Calculations on the reaction Si(nBu)(OH)3 → Si(nBu)(OH)2* + OH* (Si(nBu)(OH)3 = butyltrihydroxysilane) on clean molybdenum (110) surface (lateral cell area: 1.12 nm²) with optB88-vdW//r2SCAN+rVV10 (remark: r2SCAN+rVV10 missed its lab check on barriers) yield an activation barrier relative to the adsorbed state of 0.16 eV and an ETS relative to the separated reactants of -1.59 eV.
Calculations on the etch step (*Ge)(*GeH)2GeH + HF(g) + H2O(g) → (*Ge)(*GeH)2GeF + H2(g) + H2O(g) (HF replacing H, with H2O as the proton's relay) on Ge(110) surface with each topmost Ge atom bonded to one H atom (periodic slab with a lateral area of 1.36 nm²) with HSE06-D3(BJ)//r2SCAN+rVV10 (remark: r2SCAN+rVV10 missed its lab check on barriers) yield an Ea (from the adsorbed state) of 1.69 eV, a TS energy relative to isolated reactants of 1.04 eV and a reverse barrier from the adsorbed products of 1.63 eV.
With HSE06-D3(BJ)//r2SCAN+rVV10, we obtain for the reaction O-H* + MoO2Cl2 → O-MoO2Cl* + HCl (first ligand exchange) on 4H-SiC(0001), with one OH on each top Si atom (0.98 nm² slab cell) (remark: r2SCAN+rVV10 missed its lab check on barriers; a higher saddle may lie on the way; on the hexagonally stacked one of this polytype's two terraces) an Ea from the adsorbed state of 0.67 eV, an ETS relative to separated reactants of 0.15 eV, a reverse barrier from the adsorbed products of 0.93 eV and an overall reaction barrier, maximum energy rise from any state to a subsequent state, including product desorption of 0.67 eV.
With r2SCAN+rVV10, we obtain for the reaction AsH3(g) → AsH2* + H* (dissociative adsorption) at the two atoms of one dimer (bare Si and bare Si) on clean Si(001)-(2×1) surface, εxx = εyy = −1.5% (2.29 nm² slab cell) (remark: this method missed its lab check on barriers) an Ea from the adsorbed state of 0.61 eV, an ETS relative to separated reactants of -0.41 eV and an activation energy of the reverse reaction of 2.09 eV.
With HSE06-D3(BJ)//r2SCAN+rVV10, we obtain for the reaction O-H* + Mo(C6H6)2 → O-Mo(C6H6)(C6H6·H)* on a-Ta2O5 slab with 4.7 surface OH per nm² (lateral cell area: 1.27 nm²) (remark: r2SCAN+rVV10 missed its lab check on barriers; a lower path may exist; one patch of a glass that a learned potential made; the slab has a lower form) an activation barrier relative to the adsorbed state of 1.24 eV.
With rev-vdW-DF2//r2SCAN+rVV10, we obtain for the reaction Mo(cht)(CO)3 → Mo(cht)(CO)2* + CO* (Mo(cht)(CO)3 = tricarbonyl(cycloheptatriene)molybdenum) on bare C54-TiSi2(001) (1.57 nm² cell) (remark: r2SCAN+rVV10 missed its lab check on barriers; a lower, reacted state exists; a structure isn't fully relaxed; includes a rearrangement of the surface; its electronic state is in doubt; other bonds change too; the adsorbed molecule has a nearly broken bond; the slab has a lower form) an activation barrier relative to the adsorbed state of 0.27 eV.
Calculations on the reaction (O)2Hf(NEtMe)2* + H2O → (O)2Hf(NEtMe)(OH)* + HNEtMe (co-reactant's ligand exchange; following O-H* + Hf(NEtMe)4 → O-Hf(NEtMe)3* + HNEtMe and then O-H* + O-Hf(NEtMe)3* → (O)2Hf(NEtMe)2* + HNEtMe; the grafted Hf is bonded to two O of the surface) on amorphous SiO2 with 4.1 OH per nm² (1.45 nm² cell) with RPBE//r2SCAN+rVV10 (remark: r2SCAN+rVV10 missed its lab check on barriers; one patch of a glass that a learned potential made; the reference surface relaxed to a lower form) yield an Ea from the adsorbed state of 0.20 eV, an ETS relative to separated reactants of 0.01 eV, a reverse barrier from the adsorbed products of 0.61 eV and an overall reaction barrier, maximum energy rise from any state to a subsequent state, including product desorption of 0.20 eV.
With HSE06-D3(BJ)//r2SCAN+rVV10, we obtain for the reaction CH3O3S* + H2O → MeSO3H + OH* at a full inhibitor layer of methanesulfonic acid (bound by MeSO3H + OH* → CH3SO3* + H2O; 4.2 per nm²) on amorphous HfO2 with 6.7 OH per nm² (1.19 nm² cell) (remark: r2SCAN+rVV10 missed its lab check on layers' densities and losses; a higher saddle may lie on the way; one patch of a glass that a learned potential made) an activation barrier relative to the adsorbed state of 2.54 eV and an ETS relative to the separated reactants of 1.69 eV.